| crystal | symmetry | case | theory | remark | result | measured |
|---|---|---|---|---|---|---|
| RuPdAs | F-43m | (110) surface, 12.1 Å film | HSE06 | - | near-Fermi-level density of states (DOS, window half-width ≈ 0.2 eV) 0.464 states/eV per atom | - |
| Ti5NbIr6 | Immm | (001) surface, 12.2 Å film | r2SCAN | - | work function φ 4.52 eV | - |
| 4H-germanium | P63/mmc, No. 194 | S at a substitutional site (site 1 of 2), substituted fraction x = 1/32 | SOGGA | doubtful: it includes the strain energy of another functional's geometry | substitutional energy 0.74 eV | - |
| BaIrRhB2 | I-4m2, No. 119 | (100) facet, 3.9 Å slab | r2SCAN+SOC | - | work function φ 4.40 eV | - |
| Ca2Cu4ZnGa3 | P-4m2 | neutral Ga vacancy (5-fold site), 30-atom cell, from the pure elements | PET-OMAD-S (machine-learned potential) | - | energy of formation 1.61 eV | - |
| Cs2TlVSe4 | I-42m, No. 121 | (100) facet, 12.7 Å slab | WC | doubtful: it includes the strain energy of another functional's geometry | surface energy 0.15 J m-2 | - |
| SrMg2Y | P4/mmm | (110) surface, 13.9 Å film | LDA | - | near-Fermi-level density of states (DOS, window half-width ≈ 0.2 eV) 1.312 states/eV per atom | - |
| Ta2Nb5 | R-3m, No. 166 | (0001) facet, 13.3 Å slab | PBEsol | - | work function φ 3.94 eV | - |
| NaInSi2O6 | C2/c, No. 15 | (001) facet, 7.7 Å slab | HSE06 | - | IP 6.65 eV | - |
| In4AlAs3Sb2 | R3m, No. 160 | (11-20) facet, 8.7 Å slab | HSE06 | doubtful: it includes the strain energy of another functional's geometry | surface energy 0.42 J m-2 | - |
| Ag9Cu | C2/m, No. 12 | (110) facet, 11.2 Å slab | PBEsol | - | surface energy 1.23 J m-2 | - |
| Au5Cu4 | I4/mmm, No. 139 | (001) facet, 3.6 Å slab | HSE06 | doubtful | work function φ 4.66 eV | - |
| InAlS2 | Pnma, No. 62 | Pb-on-In substitution, doped with 25% lead | LDA | - | computed max. energy gap near EF 0.279 eV; computed HOMO-LUMO energy gap ΔEHL 0.000 eV | - |
| Ti3ZnN | Pm-3m, No. 221 | neutral B at an interstitial site, 35-atom cell, chemical potentials of the pure elements | PET-MAD-S 1.6 (machine-learned potential) | - | energy of formation -0.05 eV | - |
| pseudobrookite-type aluminum titanate | - | Sn-on-Al substitution, substituted fraction x = 1/12 | HSE06 | doubtful | total magnetic moment per cell 1 Bohr magnetons | - |
| WMo3Se5Te3 | P1 | As substituting for Te (next to 2 Mo and 1 W), 1 in 6 | HSE06+D3(BJ) | - | computed max. energy gap near EF 0.838 eV; computed HOMO-LUMO energy gap ΔEHL 0.000 eV | - |
| Pb2STe | - | sheet | PBEsol | doubtful: it relaxed to a cell whose proportions differ from the given one's by over 8% | computed electronic band gap 0.95 eV | - |
| LaRhGe | C2/m, No. 12 | (010) facet, 8.8 Å slab | r2SCAN | - | ⟨dNN⟩ 2.516 Å; film thickness measured between the outermost atomic centers 6.837 Å; smallest interatomic separation 2.420 Å | - |
| Ru7Ni3 | P-6m2, No. 187 | - | BLYP | - | formation enthalpy 0.05 eV per atom | - |
| VPd12 | Im-3, No. 204 | - | PBEsol | - | near-Fermi-level density of states (DOS, window half-width ≈ 0.4 eV) 1.228 states/eV per atom; isotropic shear modulus μ (Hill approximation) 57.94 GPa; Young's modulus E in the Hill approximation 157.8 GPa; single-crystal elastic constant C11 284.1 GPa; single-crystal elastic constant C12 143.4 GPa; single-crystal elastic constant C44 50.89 GPa | - |
| Nb3WMo2 | Imma | (001) surface, 20.3 Å film | r2SCAN+SOC | - | work function φ 4.59 eV | - |
| B-Ta2O5 | C2/c | - | HSE06 | - | formation enthalpy -2.96 eV per atom | Ta2O5 (β): formation enthalpy = -489 kcal/mol, or -3.029 eV/atom (powder, 298.15 K, combustion bomb calorimetry) |
| LiSc2RuO6 | P21/c, No. 14 | Ti-on-Sc substitution, substituted fraction x = 1/8 | HSE06 | not the ground state | computed HOMO-LUMO energy gap ΔEHL 1.249 eV; total magnetic moment per cell 11 Bohr magnetons; largest atomic spin magnetic moment 1.815 Bohr magnetons | - |
| BaMgAgGa | R3m | neutral Mg-on-Ag antisite, 32-atom cell, from the pure elements | r2SCAN+D3(BJ) | doubtful: it includes the strain energy of another functional's geometry | energy of formation 0.47 eV | - |
| 3R-tungsten disulfide | R3m, No. 160 | sheet, 2-layer slab | r2SCAN+D3(BJ) | doubtful | electron affinity 3.99 eV | - |
| 9R-barium ruthenate | R-3m, No. 166 | S-on-O substitution (site 2 of 2), substituted fraction x = 1/18 | WC | - | near-Fermi-level density of states (DOS, window half-width ≈ 0.4 eV) 0.606 states/eV per atom | - |
| CrPO5 | Cc, No. 9 | neutral P antisite on the Cr site, 28-site supercell | r2SCAN+rVV10 | - | total magnetic moment per cell 3 Bohr magnetons; largest atomic spin magnetic moment 0.941 Bohr magnetons | - |
| tellurium | P212121, No. 19 | (010) facet, 12.7 Å slab | r2SCAN | - | IP 4.86 eV | Te (P3121): ionisation energy = 4.9 eV (sum of gap and electron affinity) |
| La2AuCu4Sn3 | C222, No. 21 | Cd-on-Cu substitution (site 1 of 3), substituted fraction x = 1/12 | r2SCAN | - | near-Fermi-level density of states (DOS, window half-width ≈ 0.4 eV) 0.410 states/eV per atom | - |
| Ca2Pd3NiAs4 | P-4m2 | - | HSEsol | - | near-Fermi-level density of states (DOS, window half-width ≈ 0.4 eV) 0.384 states/eV per atom | - |
| Al3PAs2 | Imm2, No. 44 | - | PBEsol | doubtful | me* 0.31 m0 | - |
| W5RuIr4 | P4/mmm | (110) surface, 7.8 Å film | r2SCAN | - | work function φ 4.84 eV | - |